- Co₂ZnC (R3m, no. 160): r²SCAN ρλ figure of merit along the worst transport axis 32.1 ×10⁻¹⁶ Ω m²
- Ti₅SnSb₂ (I4/mcm, no. 140): r²SCAN ρλ figure of merit along the worst transport axis 32.1 ×10⁻¹⁶ Ω m², degree of transport spin polarisation 7 %
- LiAu₅ (Cmmm, no. 65): r²SCAN ρλ figure of merit along the worst transport axis 12.9 ×10⁻¹⁶ Ω m²
- La₃Co₇B₂ (C2/m, no. 12): r²SCAN ρλ figure of merit along the worst transport axis 24.0 ×10⁻¹⁶ Ω m², degree of transport spin polarisation 10 %
- Ba₂Pt₄CuIn₃ (P4̄m2, no. 115): r²SCAN ρλ figure of merit along the worst transport axis 33.0 ×10⁻¹⁶ Ω m²
- ZrCuZn (Immm, no. 71): r²SCAN ρλ figure of merit along the worst transport axis 26.2 ×10⁻¹⁶ Ω m²
- ZrNbTe₃ (C2/m, no. 12): r²SCAN+rVV10 ρλ figure of merit along the worst transport axis 179 ×10⁻¹⁶ Ω m²
- La₃Pt₇Ga₄ (C2/m, no. 12): r²SCAN ρλ figure of merit along the worst transport axis 34.7 ×10⁻¹⁶ Ω m²
- Sr₂Mg₅Zn₄ (C2/m, no. 12): r²SCAN ρλ figure of merit along the worst transport axis 19.3 ×10⁻¹⁶ Ω m²
- La₆AuTe₂ (P6̄2m, no. 189): r²SCAN+rVV10 ρλ figure of merit along the worst transport axis 46.9 ×10⁻¹⁶ Ω m², degree of transport spin polarisation 40 %
- Ho3Rh3Ga8 (Immm): r²SCAN ρλ figure of merit along the worst transport axis 29.7 ×10⁻¹⁶ Ω m²
- Zr₂VPtN (P4/mmm, no. 123): r²SCAN ρλ figure of merit along the worst transport axis 168 ×10⁻¹⁶ Ω m²